A neutral V_Te center (next to 5 Ge and 1 Sn) in SnGe3Se2Te2 (P1, no. 1) (32-atom cell, chemical potentials of the pure elements) was studied in GGA-PBEsol (remark: doubtful), where its energy of formation equals 2.15 eV.

A neutral Se-on-Ga antisite (site 2 of 2) in In2Ga2S3Se (P3m1) (32-atom cell) was studied in vdW-DF-cx (remark: doubtful), where its net spin magnetization integrated over the cell equals 0.980 Bohr magnetons and its largest single-site spin moment (m_max) equals 0.398 Bohr magnetons.

Within HSE06@PBE, γ-LiAlO2(001) surface (film thickness 6.3 Å) is found to have a computed minimum direct band gap of 5.465 eV.

A neutral N vacancy (site 1 of 8) in SiGe5N8 (Pm) (28-atom cell) was studied in r²SCAN (remark: doubtful), where its computed largest energy gap near the Fermi level equals 1.306 eV.

Within GGA-PBEsol, a neutral V_Cu center (5-fold site) in SrCu2Sb2 (P4/nmm, no. 129) (30-site supercell) is found to have an average outward displacement of the defect's nearest neighbors of -0.085 Å and a maximum host-atom displacement of 0.235 Å.

Within SevenNet-0 (machine-learned potential), a neutral V_Ag center in AgReO4 (I41/a, no. 88) (24-atom cell, chemical potentials of the pure elements) is found to have an energy of formation of 0.73 eV.

MgCu2ZnO4 (Pmmm, no. 47) was studied in HSE, where its computed energy gap equals 0.00 eV.

Within GGA-PBEsol, the (001) surface of AlPO4 (P21) (4.5 Å film) is found to have a surface energy γ of 0.46 J/m^2.

A two-dimensional structure of MoSSe (P-3m1, no. 164) (1-layer slab) was studied in PET-MAD-S 1.6+D3(BJ) (machine-learned potential), where its cleavage energy equals 0.45 J/m^2.

Within r²SCAN, La2ScAlO6(11-20) surface (R-3, no. 148) (film thickness 5.6 Å) is found to have an EA of 1.76 eV.

ordered Cd0.5Zn0.5Cl2 (C2/m, no. 12) was studied in PBE+D3(BJ), where its total (electronic + ionic) dielectric constant equals 8.6.

A (0001)-oriented film of TaSi2 (approximately 9 Å thick, with Sn on the outermost Si sites) was studied in revPBE, where its vacuum work function equals 3.68 eV.

Within r²SCAN, Pt2Si3(0001) surface (P63/mmc, no. 194) (film thickness 6.1 Å) is found to have a density of electronic states g(E) within roughly 0.2 eV on either side of the Fermi level of 0.303 states/eV per atom.

Within GGA-PBEsol, SiHfO4(100) surface (P4/nbm, no. 125) (film thickness 10.1 Å) is found to have a surface energy γ of 0.98 J/m^2.

Within PBE+D3(BJ), Li2AlGa2As (P3m1, no. 156) is found to have a density of electronic states g(E) within roughly 0.2 eV on either side of the Fermi level of 0.203 states/eV per atom.

Within GGA-PBEsol, NaCl-type ScSb(001) surface (film thickness 11.8 Å) (remark: doubtful: it includes the strain energy of another functional's geometry) is found to have a surface energy γ of 0.66 J/m^2.

A sheet of ReVS3Te (Pmn21) (1 layer) was studied in PBE+rVV10L (remark: doubtful), where its ionization potential equals 4.69 eV.

A Cd_Ga center in ordered In0.25Ga0.75As (P-43m, no. 215) (1-in-12 replacement) was studied in AM05 (remark: doubtful: it includes the strain energy of another functional's geometry), where its substitution energy equals 0.96 eV.

delta′-NbN(10-10) surface (film thickness 5.2 Å) was studied in BLYP (remark: doubtful: it includes the strain energy of another functional's geometry), where its surface energy γ equals 1.72 J/m^2.

Within r²SCAN, a neutral V_O center in AgFeC2O6 (R-3, no. 148) (30-site supercell) (remark: not the ground state) is found to have a net spin magnetization integrated over the cell of 13 Bohr magnetons and a largest single-site spin moment (m_max) of 3.581 Bohr magnetons.

An Al_Sn center (site 1 of 3) in ordered Sn0.5Si0.5C (P3m1, no. 156) (1-in-9 replacement) was studied in DFT-LDA, where its computed largest energy gap near the Fermi level equals 0.756 eV and its computed energy gap between occupied and unoccupied states equals 0.000 eV.

diamond cubic Si (Fd-3m, no. 227) was studied in PW91, where its compression modulus equals 89 GPa. In the lab, it shows a bulk modulus of 98.8 GPa (300 K).

A two-dimensional structure of Sb2Te3 (R-3m, no. 166) (thickness of 3 layers) was studied in PBE+D3(BJ), where its ionization potential equals 4.55 eV.

Within PBE+D3(BJ), La2GaAlO6(11-20) surface (R-3, no. 148) (film thickness 8.1 Å) is found to have an ionization potential of 6.20 eV.

Within SevenNet-l3i5 (machine-learned potential), a Ge_Al center (site 2 of 2) in D022 VAl3 (1-in-27 replacement) is found to have a substitution energy of 0.15 eV.

Within PBE+D3(BJ), VS2 (P-3m1, no. 164) is found to have a cell parameter a of 3.138 Å, a cell parameter along the c axis of 5.610 Å, a theoretical density of 3.993 g/cc, a nearest-neighbor distance averaged over all atoms of 2.331 Å and a mean interlayer d-spacing of 5.610 Å. In experiments on VS2 (P-3m1), a = 3.22, c = 5.75 Å.

Within r²SCAN, BaZrTe6 (Amm2, no. 38) (remark: doubtful: it includes the strain energy of another functional's geometry) is found to have a heat of formation of -0.78 eV/atom.

Y2In2Ga3AlN8 (Pm, no. 6) was studied in LAK (remark: doubtful: it includes the strain energy of another functional's geometry), where its ΔE_mix vs. Pm In4Ga3AlN8 and Pm Y4Ga3AlN8 equals 20.99 meV per atom.

scheelite-type YVO4(001) surface (film thickness 5.6 Å) was studied in PET-OMat-S (machine-learned potential), where its surface energy γ equals 0.60 J/m^2.

Within GGA-PBE, ordered CaSe0.5Te0.5(11-20) surface (R-3m, no. 166) (film thickness 4.4 Å) is found to have a nearest-neighbor distance averaged over all atoms of 2.846 Å, a slab thickness between the outermost nuclei of 2.818 Å and a minimum distance between any two atoms of 2.786 Å.

In2AlAs3(100) surface (I-4m2, no. 119) (film thickness 6.3 Å) was studied in r²SCAN, where its EA equals 4.61 eV.

AlIn2GaAs2P2 (Cmm2) was studied in PET-OMat-S+D3(BJ) (machine-learned potential), where its ΔE_mix vs. P-42m AlIn2GaAs4 and P-42m AlIn2GaP4 equals 6.670 meV per atom.